{"compound": "triclinic C12H15Cl2NO4", "space_group": "P-1", "method": "r²SCAN + SOC", "magnitude of the valence-band spin splitting [meV]": 0.00, "spin-splitting parameter α of the valence band [eV Å]": 0.00, "spin splitting of the conduction band [meV]": 0.00, "spin-splitting parameter α of the conduction band [eV Å]": 0.00}
{"compound": "Hf3SnC", "space_group": "Cmcm", "method": "r2SCAN", "bulk modulus [GPa]": 144}